Computed values

## AgZr4Se8 (R-3m)
r2SCAN+rVV10 results
mean Bader charge (Ag): 0.47 e
mean Bader charge (Zr): 1.98 e
mean Bader charge (Se): -1.05 e

## Rb3Pa2Se5Cl2 (I4/mmm)
r2SCAN+rVV10 results
mean Bader charge (Rb): 0.85 e
mean Bader charge (Pa): 2.20 e
mean Bader charge (Se): -1.09 e
mean Bader charge (Cl): -0.76 e

## Ag3Ga (P-6m2)
r2SCAN results
mean Bader charge (Ag): -0.05 e
mean Bader charge (Ga): 0.16 e

## RbKMgH4 (Cmcm)
r2SCAN results
mean Bader charge (Rb): 0.77 e
mean Bader charge (K): 0.79 e
mean Bader charge (Mg): 1.65 e
mean Bader charge (H): -0.80 e

## ordered Hf0.5Ti2.5Mn2 (P4/mmm)
r2SCAN results
mean Bader charge (Hf): -0.27 e
mean Bader charge (Ti): 1.00 e
mean Bader charge (Mn): -1.18 e

## C12H14N2O4SZn (P-1)
r2SCAN+rVV10 results
mean Bader charge (N): -1.35 e
mean Bader charge (H): 0.15 e
mean Bader charge (Zn): 1.33 e
mean Bader charge (C): 0.16 e
mean Bader charge (O): -1.34 e
mean Bader charge (S): 2.59 e

## Rh2PdZn4 (I4/mmm)
r2SCAN results
mean Bader charge (Rh): -0.60 e
mean Bader charge (Pd): -0.51 e
mean Bader charge (Zn): 0.43 e

## SrPdCuZn2 (Imm2)
r2SCAN results
mean Bader charge (Sr): 1.39 e
mean Bader charge (Pd): -0.94 e
mean Bader charge (Cu): -0.24 e
mean Bader charge (Zn): -0.11 e

## NaBr7 (P-1)
r2SCAN+rVV10 results
mean Bader charge (Na): 0.89 e
mean Bader charge (Br): -0.13 e

## Cr5FeRh6 (Immm)
r2SCAN results
mean Bader charge (Cr): 0.82 e
mean Bader charge (Fe): 0.52 e
mean Bader charge (Rh): -0.77 e

## La4CoSn (C2/m)
r2SCAN results
mean Bader charge (La): 0.82 e
mean Bader charge (Co): -1.39 e
mean Bader charge (Sn): -1.90 e

## ordered Hf0.5Zr0.5Al (Amm2)
r2SCAN results
mean Bader charge (Hf): 0.87 e
mean Bader charge (Zr): 1.01 e
mean Bader charge (Al): -0.94 e

## Pb2RuCl8 (C2/m)
r2SCAN+rVV10 results
mean Bader charge (Pb): 1.37 e
mean Bader charge (Ru): 1.41 e
mean Bader charge (Cl): -0.52 e

## CaCu2O4 (I41/a)
r2SCAN results
mean Bader charge (Ca): 1.62 e
mean Bader charge (Cu): 1.27 e
mean Bader charge (O): -1.04 e

## BSCCO-2212 (Bi-2212) (Ccc2)
r2SCAN+U+rVV10 results
mean Bader charge (Sr): 1.60 e
mean Bader charge (Ca): 1.57 e
mean Bader charge (Bi): 1.69 e
mean Bader charge (Cu): 1.06 e
mean Bader charge (O): -1.28 e

## Na6MnSe4 (P63mc)
r2SCAN+rVV10 results
mean Bader charge (Na): 0.84 e
mean Bader charge (Mn): 1.01 e
mean Bader charge (Se): -1.51 e

## Ni6OF11 (Cm)
r2SCAN+U results
mean Bader charge (Ni): 1.51 e
mean Bader charge (O): -0.78 e
mean Bader charge (F): -0.75 e

## Mg6Zn2Sn (Immm)
r2SCAN results
mean Bader charge (Mg): 1.34 e
mean Bader charge (Zn): -2.55 e
mean Bader charge (Sn): -2.95 e

## ZrNb2Ge (Cmcm)
r2SCAN results
mean Bader charge (Zr): 1.35 e
mean Bader charge (Nb): 0.19 e
mean Bader charge (Ge): -1.72 e

## W5Ge3 (I4/mcm)
r2SCAN results
mean Bader charge (W): 0.34 e
mean Bader charge (Ge): -0.57 e

## CaCo2Si4O12 (C2)
r2SCAN+U results
mean Bader charge (Ca): 1.63 e
mean Bader charge (Co): 1.84 e
mean Bader charge (Si): 3.33 e
mean Bader charge (O): -1.55 e

## Li6Sn2O7 (P-1)
r2SCAN results
mean Bader charge (Li): 0.90 e
mean Bader charge (Sn): 2.52 e
mean Bader charge (O): -1.49 e

## Ce2Rh3Si5 (Ibam)
r2SCAN results
mean Bader charge (Ce): 1.54 e
mean Bader charge (Rh): -1.20 e
mean Bader charge (Si): 0.10 e

## Sr2Cu2Ga (C2/c)
r2SCAN results
mean Bader charge (Sr): 1.27 e
mean Bader charge (Cu): -0.85 e
mean Bader charge (Ga): -0.83 e

## MgBe2TeO6 (C2/c)
r2SCAN results
mean Bader charge (Mg): 1.76 e
mean Bader charge (Be): 1.76 e
mean Bader charge (Te): 3.43 e
mean Bader charge (O): -1.45 e

## RbKBa2Br6 (R3)
r2SCAN+rVV10 results
mean Bader charge (Rb): 0.85 e
mean Bader charge (K): 0.85 e
mean Bader charge (Ba): 1.57 e
mean Bader charge (Br): -0.81 e

## NaAuI6 (P-1)
r2SCAN+rVV10 results
mean Bader charge (Na): 0.87 e
mean Bader charge (Au): 0.12 e
mean Bader charge (I): -0.16 e

## Ca5Sn3 (I4/mcm)
r2SCAN results
mean Bader charge (Ca): 1.32 e
mean Bader charge (Sn): -2.20 e

## RbAgNb4P2S20 (P1)
r2SCAN+rVV10 results
mean Bader charge (Rb): 0.87 e
mean Bader charge (Ag): 0.46 e
mean Bader charge (Nb): 1.72 e
mean Bader charge (P): 1.64 e
mean Bader charge (S): -0.57 e

## CrNb4C2S4 (P2/m)
r2SCAN results
mean Bader charge (Cr): 1.30 e
mean Bader charge (Nb): 1.68 e
mean Bader charge (C): -1.89 e
mean Bader charge (S): -1.06 e

## Zr6RhGe2 (P-62m)
r2SCAN results
mean Bader charge (Zr): 1.03 e
mean Bader charge (Rh): -2.36 e
mean Bader charge (Ge): -1.90 e

## MgFeGeO4 (Imma)
r2SCAN+U results
mean Bader charge (Mg): 1.76 e
mean Bader charge (Fe): 1.47 e
mean Bader charge (Ge): 2.44 e
mean Bader charge (O): -1.42 e